Calculated properties

- Ti2Nb4TaC7 in #166: AM05 density of states within about 0.4 eV of the Fermi level 0.327 states/eV per atom
- CrTi3N4 in #47, neutral V_{Cr} center, cell size N_atoms = 32: DFT (PBEsol) density of states within about 0.4 eV of the Fermi level 0.405 states/eV per atom, spin polarisation near the Fermi level -6.39 %, largest spin moment on one atom 1.705 μB
- ordered MoSe1.5Te0.25S0.25 in #1: DFT (LDA) density of states within about 0.4 eV of the Fermi level 0.318 states/eV per atom
- AlZnPdBa in #160, neutral Pd_{Al} center, cell size N_atoms = 32: DFT (r2SCAN) density of states within about 0.4 eV of the Fermi level 0.624 states/eV per atom
- Ni6PdW in #123, Co_{Pd} center, 1/4 substitution: DFT (PBEsol) density of states within about 0.4 eV of the Fermi level 1.047 states/eV per atom, spin polarisation near the Fermi level -16.93 %, net spin moment of the cell 3.688 μB, largest spin moment on one atom 1.890 μB
- Ni5Pt3Fe4 in #6, neutral V_{Fe} center (next to 2 Fe, 6 Ni and 4 Pt), cell size N_atoms = 24: DFT (r2SCAN) density of states within about 0.4 eV of the Fermi level 0.746 states/eV per atom, spin polarisation near the Fermi level -58.68 %, net spin moment of the cell 31.7 μB, largest spin moment on one atom 3.199 μB
- AgSrBa2 in #160, neutral V_{Ba} center (3-fold site), cell size N_atoms = 28: DFT (r2SCAN) density of states within about 0.4 eV of the Fermi level 1.168 states/eV per atom
- Ga4PdSr in #63: r²SCAN+SOC density of states within about 0.4 eV of the Fermi level 0.331 states/eV per atom
- Al4Mo2Sc in #139: MS0 density of states within about 0.4 eV of the Fermi level 0.452 states/eV per atom
- In2BaSb in #99, neutral V_{Sb} center, cell size N_atoms = 32: DFT (LDA) density of states within about 0.4 eV of the Fermi level 0.369 states/eV per atom
- In2Ag in #225, neutral O_{i} center, cell size N_atoms = 24: DFT (r2SCAN) density of states within about 0.4 eV of the Fermi level 0.330 states/eV per atom
- V4Cr in R-3m: DFT (r2SCAN) density of states within about 0.4 eV of the Fermi level 1.271 states/eV per atom
- Pt2ScGe in #63: rSCAN density of states within about 0.4 eV of the Fermi level 0.286 states/eV per atom
- AlZr3C2 MAX phase, Ta_{Zr} center (3-fold site), 1/24 substitution: optB88-vdW density of states within about 0.4 eV of the Fermi level 0.302 states/eV per atom
- Y4SbBi3 in #13, neutral V_{Y} center (next to 4 Bi and 2 Sb), cell size N_atoms = 32: DFT (LDA) density of states within about 0.4 eV of the Fermi level 0.340 states/eV per atom
- NiPdGe in #129, Pb_{Ni} center, 1/8 substitution: DFT (PBEsol) density of states within about 0.4 eV of the Fermi level 0.461 states/eV per atom